Simulation summary

strontium calcium nitride SrCa2N2 in P-3m1; PBEsol; static dielectric constant κ: 28.0